First-principles data

Calculations on ScGeSb (P4/nmm) with r2SCAN yield a cell parameter a of 3.799 Å, a cell parameter along the c axis of 8.926 Å, a ρ_calc of 6.171 g/cm^3, a mean nearest-neighbor separation of 2.866 Å and a Sc–neighbour distance averaged over the 9 closest atoms of 2.980 Å. With r2SCAN, we obtain for Zr2ZnN (zirconium zinc nitride) (Cmcm) a cell parameter a of 3.285 Å, a lattice parameter b of 17.11 Å, a cell parameter along the c axis of 4.441 Å, a ρ_calc of 6.965 g/cm^3, a mean nearest-neighbor separation of 2.331 Å and a closest atom–atom distance of 2.231 Å. Calculations on titanium incorporated on the tungsten sublattice in alpha-WO3 (P4/nmm) (dopant: Ti, 12.5%) with r2SCAN yield a cell parameter a of 5.324 Å, a cell parameter along the c axis of 3.936 Å, an average distance from the impurity site to the 5 nearest atoms of 1.903 Å and a change in average atomic volume of 0.053 %. With r2SCAN, we obtain for intermetallic NbCuAl (I4mm) a cell parameter a of 2.885 Å, a cell parameter along the c axis of 10.59 Å, a ρ_calc of 6.911 g/cm^3, a mean nearest-neighbor separation of 2.592 Å and a closest atom–atom distance of 2.506 Å. With r2SCAN, we obtain for intermetallic TaNb2Mo3 (P4/mmm) a cell parameter a of 3.217 Å, a cell parameter along the c axis of 9.653 Å, a ρ_calc of 10.88 g/cm^3, a mean nearest-neighbor separation of 2.785 Å and a closest atom–atom distance of 2.784 Å. Calculations on copper incorporated on the palladium sublattice in intermetallic CaPd4Sn2 (I4/mcm) (1 of 16 replaced) with r2SCAN yield a cell parameter a of 8.007 Å, a cell parameter along the c axis of 8.513 Å, an average distance from the impurity site to the 11 nearest atoms of 2.861 Å and a change in average atomic volume of -0.459 %. Calculations on RbLiCl2 (rubidium lithium chloride) (P4/nmm) with HSE06 yield a cell parameter a of 4.784 Å and a cell parameter along the c axis of 9.266 Å. With r²SCAN+D3(BJ), we obtain for arsenic incorporated on the sulfur sublattice (site 2 of 4) in Zr2TiSnS8 (zirconium titanium tin sulfide) (P2/m) (1 of 16 replaced) a cell parameter a of 6.311 Å, a lattice parameter b of 3.602 Å, a cell parameter along the c axis of 11.50 Å, an average distance from the impurity site to the 3 nearest atoms of 2.698 Å and a change in average atomic volume of -0.933 %. With r2SCAN, we obtain for intermetallic CaYRh2 (P4/mmm) a cell parameter a of 3.402 Å and a cell parameter along the c axis of 6.859 Å. With r2SCAN, we obtain for tantalum incorporated on the yttrium sublattice (16-fold site) in intermetallic YNi3 (C2/m) (1 of 9 replaced) a cell parameter a of 8.500 Å, a lattice parameter b of 4.907 Å, a cell parameter along the c axis of 8.477 Å, an average distance from the impurity site to the 16 nearest atoms of 2.908 Å and a change in average atomic volume of -1.629 %. Calculations on intermetallic Hf2Pt9In (P4/mmm) with r2SCAN yield a cell parameter a of 4.009 Å, a cell parameter along the c axis of 12.02 Å, a ρ_calc of 19.15 g/cm^3, a mean nearest-neighbor separation of 2.799 Å and a Hf–neighbour distance averaged over the 12 closest atoms of 2.821 Å. With r2SCAN, we obtain for Ti2NiSi2 (P4/mbm) a cell parameter a of 5.964 Å, a cell parameter along the c axis of 3.861 Å, a ρ_calc of 5.093 g/cm^3, a mean nearest-neighbor separation of 2.398 Å and a Ti–neighbour distance averaged over the 15 closest atoms of 2.858 Å. Calculations on nickel incorporated on the gallium sublattice in hexagonal InGaO3 (1 of 8 replaced) with r2SCAN yield a cell parameter a of 3.328 Å, a cell parameter along the c axis of 11.95 Å, an average distance from the impurity site to the 5 nearest atoms of 1.914 Å and a change in average atomic volume of -0.369 %. Calculations on zirconium incorporated on the vanadium sublattice in NaAgV2O4F4 (P2/c) (1 of 8 replaced) with HSE06 yield a cell parameter a of 10.42 Å, a lattice parameter b of 6.005 Å, a cell parameter along the c axis of 5.002 Å, an average distance from the impurity site to the 5 nearest atoms of 2.037 Å and a change in average atomic volume of 1.463 %. With r2SCAN, we obtain for intermetallic Co2Pd (P-62m) a cell parameter a of 4.536 Å and a cell parameter along the c axis of 4.156 Å. With PBEsol, we obtain for a slab cut parallel to the (001) plane of intermetallic CaNiIn2 (with a thickness of about 8 Å) a cell parameter a of 4.275 Å, a lattice parameter b of 10.34 Å, a mean nearest-neighbor separation of 2.660 Å and a distance between the outermost atomic planes of 6.547 Å.